r2SCAN+rVV10 gives amorphous SiO2 (remark: a learned potential made the glass) a ρ of 2.24 g/cm^3.
r2SCAN+rVV10 gives non-crystalline Ta0.42Hf0.37Si0.21O2.21 (remark: a learned potential made the glass) a ρ of 6.968 g/cm^3, an E-modulus of 92.908 GPa, an average cation coordination number of 5.419, a mean bond distance of 1.958 Å and a formation energy of -3.230 eV per atom.
r2SCAN+rVV10 predicts that non-crystalline Si0.68Al0.21B0.11O1.84 (remark: a learned potential made the glass) has a ρ of 2.273 g/cm^3, an E-modulus of 64.195 GPa, an average cation coordination number of 3.915, a mean bond distance of 1.629 Å and a formation energy of -2.943 eV per atom.
r2SCAN+rVV10 gives non-crystalline silicon yttrium oxynitride (Si0.77Y0.23O0.718N0.778) (remark: a learned potential made the glass) a ρ of 3.473 g/cm^3, an E-modulus of 151.934 GPa, an average cation coordination number of 4.554, a mean bond distance of 1.922 Å and a formation energy of -2.139 eV per atom.
r2SCAN+rVV10 gives non-crystalline hafnium aluminum zirconium oxynitride (Hf0.67Al0.25Zr0.08O0.786N0.726) (remark: a learned potential made the glass) a ρ of 8.275 g/cm^3, an E-modulus of 164.306 GPa, an average cation coordination number of 5.517, a mean bond distance of 2.081 Å and a formation energy of -2.605 eV per atom.
r2SCAN+rVV10 gives non-crystalline Ta0.46Si0.36Hf0.18O2.23 (remark: a learned potential made the glass) a ρ of 5.814 g/cm^3, an E-modulus of 78.924 GPa, an average cation coordination number of 4.995, a mean bond distance of 1.873 Å and a formation energy of -3.088 eV per atom.
r2SCAN+rVV10 gives non-crystalline hafnium aluminum lanthanum oxynitride (Hf0.5Al0.29La0.21O1.476N0.182) (remark: a learned potential made the glass) a ρ of 7.240 g/cm^3, an E-modulus of 128.080 GPa, an average cation coordination number of 5.807, a mean bond distance of 2.158 Å and a formation energy of -3.362 eV per atom.
r2SCAN+rVV10 gives amorphous Al47La28Zr19Hf6 oxynitride with 39% N (remark: a learned potential made the glass) a ρ of 5.148 g/cm^3, an E-modulus of 118.998 GPa, an average cation coordination number of 5.168, a mean bond distance of 2.165 Å and a formation energy of -2.664 eV per atom.
r2SCAN+rVV10 gives non-crystalline S0.78Ge0.22 (remark: a learned potential made the glass) a ρ of 2.39 g/cm^3.
r2SCAN+rVV10 gives non-crystalline Te0.56As0.44 (remark: a learned potential made the glass) a ρ of 5.412 g/cm^3, an E-modulus of 19.683 GPa, an average atomic coordination of 2.497, a mean bond distance of 2.649 Å and a formation energy of 0.118 eV per atom.
r2SCAN+rVV10 predicts that amorphous Zr59Hf41 oxynitride with 5% N (remark: a learned potential made the glass) has a ρ of 7.154 g/cm^3, an E-modulus of 149.516 GPa, an average cation coordination number of 6.411, a mean bond distance of 2.124 Å and a formation energy of -3.578 eV per atom.
a learned potential predicts that non-crystalline Se0.639As0.18Te0.131Si0.05 has a ρ of 4.304 g/cm^3, a number density of atoms of 31.584 atoms/nm³ and an average coordination number Z of 2.295.
r2SCAN+rVV10 predicts that amorphous Zr91La9 oxide (remark: a learned potential made the glass) has a ρ of 5.63 g/cm^3.
r2SCAN gives a-Co0.59Fe0.31B0.1 (remark: a learned potential made the glass) a ρ of 8.22 g/cm^3.
a learned potential predicts that non-crystalline silicon scandium lanthanum oxynitride (Si0.64Sc0.22La0.14O1.171N0.433) has a ρ of 3.491 g/cm^3, a number density of atoms of 75.930 atoms/nm³ and an average cation coordination number of 4.803.
r2SCAN+rVV10 gives non-crystalline Al0.62Y0.21Hf0.17O1.59 (remark: a learned potential made the glass) a ρ of 4.95 g/cm^3.